Simulation summary

When rhombohedral CrMoC$_{2}$ in R$\bar{3}$m, No. 166 (ε$_{biax}$ = -1% in the (0001) plane) is calculated with MACE-MPA-0 (machine-learned potential), the strain energy is 2.846 meV per atom and the mean in-plane normal stress in the tension-positive convention is -4.904 GPa.
We ran PET-OMAD-S+D3(BJ) (machine-learned potential) on orthorhombic ordered Ta$_{1.5}$Nb$_{0.5}$O$_{5}$ in Amm2, No. 38 (ε$_{biax}$ = -3.6% in the (001) plane) and found that its strain energy is 22.44 meV per atom and its mean in-plane normal stress in the tension-positive convention is -5.972 GPa.
We ran rSCAN on rock-salt SrTe (+2.4% axial strain in the [001] direction) and found that its strain energy is 4.617 meV per atom and its axial stress under uniaxial loading (tensile positive) is 1.637 GPa.
When tetragonal Si$_{2}$C$_{3}$ in I$\bar{4}$m2, No. 119 (-2.4% axial strain in the [001] direction) is calculated with LDA, the strain energy is 7.325 meV per atom and the axial stress under uniaxial loading (tensile positive) is -10.50 GPa.
When trigonal ordered Cd$_{0.5}$Zn$_{0.5}$O in P3m1, No. 156 (ε$_{biax}$ = -1.5% in the (0001) plane, all other strains zero) is calculated with PBEsol, the strain energy is 5.123 meV per atom and the mean in-plane normal stress in the tension-positive convention is -3.747 GPa.
When tetragonal Hf$_{4}$CN$_{2}$ in I$\bar{4}$m2, No. 119 (ε$_{biax}$ = -2.4% in the (100) plane) is calculated with PBEsol (remark: doubtful), the strain energy is 21.33 meV per atom.
When tetragonal ordered Hf$_{0.5}$Zr$_{0.5}$O$_{2}$ in P$\bar{4}$m2, No. 115 (+1.2% axial strain in the [001] direction) is calculated with revPBE, the strain energy is 1.130 meV per atom and the axial stress under uniaxial loading (tensile positive) is 2.536 GPa.
When orthorhombic Al$_{3}$PAs$_{2}$ in Cmc2$_{1}$, No. 36 (+3% [010] uniaxial strain, lateral dimensions fixed) is calculated with GFN1-xTB (tight binding), the strain energy is 6.604 meV per atom and the axial stress under uniaxial loading (tensile positive) is 3.205 GPa.